Simulation summary

Within HSE, Cl_O in amorphous Ga-Zn oxide (Ga:Zn = 2:1) (first coordination shell of the O site before defect formation: Ga 1.94 Å, Zn 1.97 Å, Zn 1.98 Å, Ga 2.13 Å) (remark: a learned potential made the glass; not checked against measurements; one site in one model) is found to have an energy of the oxygen vacancy filling reaction with half a molecule of Cl$_{2}$ (defect charge 0 unfilled and +1 filled, Fermi level at the conduction band minimum, negative if favoured) of -1.73 eV and an energy of the oxygen vacancy filling reaction with half a molecule of Cl$_{2}$ (defect charge +2 unfilled and +1 filled, Fermi level at the conduction band minimum, negative if favoured) of -2.48 eV. Zr substituting for one Si atom in the top layer of the Co/Si-terminated CoSi(100) surface was studied in BEEF-vdW on rescaled rev-vdW-DF2 geometries (remark: the same calculation in rev-vdW-DF2 missed its lab check on pure metals; the clean slab may be magnetic), where its substitution energy E$_{sub}$ (Zr on the Si site, elemental solid reference states) equals 0.06 eV. gas-phase ligand exchange between ScH$_{2}$Cl and AlH$_{3}$ to form ScH$_{3}$ and AlH$_{2}$Cl was studied in collision-limit rate theory on PW6B95-D3(BJ)//ωB97X-D3(BJ) (remark: not checked against measurements; no saddle was found, and the real rate may be far lower; the pair may be trapped as a complex), where its log10 of an upper limit on the rate constant (cm³ molecule⁻¹ s⁻¹) at 100 °C in the high-pressure limit equals -19.3, its log10 of an upper limit on the rate constant (cm³ molecule⁻¹ s⁻¹) at 200 °C in the high-pressure limit equals -17.1, its log10 of an upper limit on the rate constant (cm³ molecule⁻¹ s⁻¹) at 300 °C in the high-pressure limit equals -15.7 and its log10 of an upper limit on the rate constant (cm³ molecule⁻¹ s⁻¹) at 400 °C in the high-pressure limit equals -14.7. Within r²SCAN, an O atom (bonded to 3 Ga; 3.70 Å from the defect) at interstitial H (charge -1; as a hydroxyl; nearest metals Ga at 2.3 Å, Ga at 2.5 Å, Ga at 2.6 Å, Ga at 2.7 Å and Ga at 2.7 Å) in amorphous InGaO_x (In/Ga = 1/5) (remark: not checked against measurements; a learned potential made the glass; metals trap two of the electrons, and in HSE06 such forms are almost never as stable as charge +1; includes a lasting rearrangement of the glass; without the cell's charged background, about 0.2 eV higher per unit of positive charge; with the core hole its sign may differ) is found to have an O 1s binding energy shift without final-state effects, relative to the O average in the defect-free film of 0.41 eV and an O 1s binding energy shift without final-state effects, relative to the same atom in the absence of the defect of -0.22 eV. Within HSE, an O vacancy with added H near the interface of HfSiO4 on Si(001) (0.4 Å into the amorphous HfSiO4 from interface 1, the upper (001) face of Si against HfSiO4) (remark: one site in one model) is found to have a net spin magnetic moment in charge state +1 of 0.00 μ_B, a shortest bond length of the H atom, to Si, charge state +1 of 1.540 Å and a Q(H) from IAO analysis, charge state +1 of -0.20 e. Be/Sn co-substituted AlN in the layered hexagonal phase, kept flat, with cation-site fractions of 4.17% and 4.17%, respectively (σ = 0, single SQS configuration, Al$_{44}$Be$_{2}$Sn$_{2}$N$_{48}$) was studied in DFT-LDA (remark: not checked against measurements), where its lattice constant a equals 3.275 Å and its lattice constant c equals 4.163 Å. Pd replacing Zr (PdZr) in monoclinic ZrO$_{2}$ (space group P2$_{1}$/c, No. 14) (charge -1, spin 1/2, about C1 symmetry, nucleus: Zr with 7 O at 2.00 to 2.32 Å, 3.94 Å from the atom with the most spin) was studied in HSE (remark: hardly checked against measurements for such a metal; the isotropic part lacks core polarization), where its Zr-91 spin-dipolar hyperfine constant A$_{dip}$ (A∥ = A$_{iso}$ + 2A_dip) equals -1.34 MHz. interstitial H near the interface of Si4O5N2 on Si(001) (8.2 Å into the Si from interface 2, bonded to 2 Si at charge +1, bonded to 1 Si at charge -1) was studied in HISS (remark: one site in one model; a metastable level in HSE06; its depth differs with its charge; the same calculation in HSE06 missed its lab check), where its E(0/-1) − E$_{V}$, with E$_{V}$ of Si equals 1.05 eV.